compound  system  method  remark  shortest bond from adsorbate P to surface Hf [Å]  largest change in P–H bond distance upon adsorption [Å]
PH3/aminated m-HfO2(001) (3.8 μ-NH2 and 3.8 μ-OH per nm²)  not dissociated, surface concentration 0.95E14 cm-2  r2SCAN+rVV10  the surface is metastable, as it has a lower form  2.98  -0.006